First-principles data

MACE-MPA-0 (machine-learned potential) run on Ni₂C in P4₂/mnm finished: formation energy = 0.17 eV per atom
rMGGAC run on PO₂ in P2₁/c finished: hole mass (harmonic mean over directions) = 1.878 m_e
r²SCAN run on HfS2 in P-3m1, on the lattice of HfSe2 finished: hole mass (harmonic mean over directions) = 0.978 m_e
OFR2 run on MgTaAu₆ in P4/mmm finished: density of states within about 0.2 eV of the Fermi level = 0.608 states/eV per atom
r²SCAN run on Mg₂CdZnO₄ in P3m1 finished: volume = 12.9 Å³ per atom
GGA-PBEsol run on Ni₂Cu₇ in P3̄1m (remark: without LO-TO splitting) finished: highest zone-center phonon frequency = 255 cm⁻¹
PET-MAD-S 1.6 (machine-learned potential) run on Mg₃Y₃RhCuZn in P6̄2c, +3.38% shear strain between [1-100] and [11-20] finished: energy relative to the unstrained cell = 2.072 meV/atom, shear stress = 0.898 GPa
OFR2 run on ZrRhPdCu in Pmmm finished: density of states within about 0.2 eV of the Fermi level = 0.212 states/eV per atom, mean Fermi velocity = 3.884 10⁵ m/s
HISS run on CoCuAuNi₂ in P4mm, +1.6% biaxial strain in the (001) plane finished: density of states within about 0.2 eV of the Fermi level = 0.223 states/eV per atom, spin polarisation near the Fermi level = -9.98 %, largest spin moment on one atom = 1.888 μB
GGA-PBEsol run on LaSbS in Pmmn, on the lattice of LaAsS (remark: doubtful) finished: refractive index at 589 nm = 2.496, extinction coefficient at 589 nm = 1.947
HSE run on MgLa₂SnO₆ in R3̄ (remark: doubtful) finished: hole mass (harmonic mean over directions) = 1.572 m_e
PET-OMAD-S (machine-learned potential) run on Mg2Sc2Ti in I4/mmm, +2.25% shear strain between [001] and [110] (remark: doubtful: it relaxed to a cell whose proportions differ from the given one's by over 8%) finished: energy relative to the unstrained cell = 1.498 meV/atom, shear stress = 0.993 GPa
r2SCAN+SOC run on La₄Y₂Si₃Se₃ in C2/m finished: density of states within about 0.4 eV of the Fermi level = 0.346 states/eV per atom
PET-OMat-S (machine-learned potential) run on WMoIrCu in Pmm2, +2% uniaxial strain along [010] finished: volume = 14.7 Å³ per atom
GGA-PBEsol run on MnPd2Au in Fm-3m finished: volume = 15.3 Å³ per atom
PET-MAD-S 1.6 (machine-learned potential) run on TiNbZn₄ in F4̄3m finished: shear modulus (Hill average) = 76.23 GPa, Young's modulus (Hill average) = 191.6 GPa, elastic constant C11 = 237.6 GPa, elastic constant C12 = 77.88 GPa, elastic constant C44 = 73.90 GPa, Poisson's ratio (Hill average) = 0.257